DFT results

PBE0-D3(BJ)//ωB97X-D3(BJ) run on the gas-phase ion-pair formation e⁻ + CuCl(C2H4) → Cu(C2H4)⁺ + Cl⁻ + e⁻ (remark: not checked against measurements) finished: thermochemical threshold energy at 0 K = 7.50 eV
ωB97M-V//ωB97X-D3(BJ) run on gas-phase dissociative ionization e⁻ + TeMe(SiH3) → TeMe⁺ + SiH3 + 2 e⁻ (remark: not checked against measurements) finished: thermochemical threshold energy at 0 K = 10.95 eV
PBE0-D3(BJ)//ωB97X-D3(BJ) run on gas-phase dissociative electron attachment e⁻ + Zr(OMe)3 → Zr(OMe)2 + OCH3⁻ (remark: not checked against measurements; a ground state's spin is unsure) finished: thermochemical threshold energy at 0 K = 3.65 eV
r2SCAN-D4//ωB97X-D3(BJ) run on gas-phase dissociative electron attachment e⁻ + MoMeF3 → MoMeF2⁻ + F (remark: not checked against measurements) finished: thermochemical threshold energy at 0 K = 4.24 eV